The N_O–Ca_Hf complex in monoclinic hafnia was studied in r2SCAN, where its minimum computed energy of the pair at 4.6 Å relative to the pair at its shortest separation (total charge -3) equals -0.39 eV and its minimum computed energy of the pair at 4.92 Å relative to the pair at its shortest separation (total charge -3) equals -0.48 eV.

Within r2SCAN, Ca on Al's site next to La on Al's site in α-Al2O3 [R-3c] is found to have a minimum computed energy of the pair at 3.85 Å relative to the pair at its shortest separation (total charge -1) of 0.33 eV.

Within r2SCAN, the F_N–Ca_Ga complex in hexagonal gallium nitride is found to have a minimum computed energy of the pair at 3.23 Å relative to the pair at its shortest separation (total charge +1) of 0.99 eV, a minimum computed energy of the pair at 3.73 Å relative to the pair at its shortest separation (total charge +1) of 1.17 eV, a minimum computed energy of the pair at 3.74 Å relative to the pair at its shortest separation (total charge +1) of 1.20 eV and a minimum computed energy of the pair at 4.54 Å relative to the pair at its shortest separation (total charge +1) of 1.21 eV.

Cu on Zn's site next to In on Zn's site in wurtzite ZnO [P63mc] was studied in r2SCAN, where its minimum computed energy of the pair at 4.56 Å relative to the pair at its shortest separation (total charge 0) equals 0.22 eV.

N on O's site next to Ta on Zr's site in monoclinic ZrO2 [P21/c] was studied in r2SCAN, where its minimum computed energy of the pair at 4.63 Å relative to the pair at its shortest separation (total charge 0) equals 0.33 eV and its minimum computed energy of the pair at 4.94 Å relative to the pair at its shortest separation (total charge 0) equals 0.35 eV.

Within r2SCAN, Si on Al's site next to Si on Al's site in rhombohedral LaAlO3 [R-3c] is found to have a minimum computed energy of the pair at 5.36 Å relative to the pair at its shortest separation (total charge +2) of -0.13 eV and a minimum computed energy of the pair at 5.37 Å relative to the pair at its shortest separation (total charge +2) of -0.13 eV.

Within r2SCAN, the F_C–B_C complex in 4H-silicon carbide is found to have a minimum computed energy of the pair at 4.35 Å relative to the pair at its shortest separation (total charge +2) of 0.55 eV and a minimum computed energy of the pair at 4.36 Å relative to the pair at its shortest separation (total charge +2) of 0.53 eV.

The Sn_Ge–Sn_Ge complex in zinc-blende GeSi (modeled as an ordered alloy) was studied in r2SCAN (remark: Sn_Ge–Sn_Ge(0) can rearrange into a lower defect), where its minimum computed energy of the pair at 5.55 Å relative to the pair at its shortest separation (total charge 0) equals -0.02 eV.

The Sb_Ge–Ga_Ge complex in diamond-cubic germanium [Fd-3m, no. 227] was studied in r2SCAN, where its minimum computed energy of the pair at 4.01 Å relative to the pair at its shortest separation (total charge 0) equals 0.18 eV, its minimum computed energy of the pair at 4.71 Å relative to the pair at its shortest separation (total charge 0) equals 0.22 eV and its minimum computed energy of the pair at 5.68 Å relative to the pair at its shortest separation (total charge 0) equals 0.25 eV.

Within r2SCAN, the Sb_Sn–N_O complex in tetragonal rutile tin dioxide is found to have a minimum computed energy of the pair at 3.61 Å relative to the pair at its shortest separation (total charge 0) of 0.49 eV, a minimum computed energy of the pair at 3.81 Å relative to the pair at its shortest separation (total charge 0) of 0.43 eV, a minimum computed energy of the pair at 4.26 Å relative to the pair at its shortest separation (total charge 0) of 0.51 eV, a minimum computed energy of the pair at 4.67 Å relative to the pair at its shortest separation (total charge 0) of 0.42 eV and a minimum computed energy of the pair at 4.83 Å relative to the pair at its shortest separation (total charge 0) of 0.48 eV.

F on S's site next to Ta on Mo's site in 2H-MoS2 [P63/mmc] was studied in r2SCAN, where its minimum computed energy of the pair at 3.98 Å relative to the pair at its shortest separation (total charge 0) equals 0.35 eV, its minimum computed energy of the pair at 4.61 Å relative to the pair at its shortest separation (total charge 0) equals 0.61 eV and its minimum computed energy of the pair at 5.08 Å relative to the pair at its shortest separation (total charge 0) equals 0.35 eV.

Within r2SCAN, the In_Ga–C_As complex in zinc-blende gallium arsenide is found to have a minimum computed energy of the pair at 4.7 Å relative to the pair at its shortest separation (total charge -1) of 0.14 eV.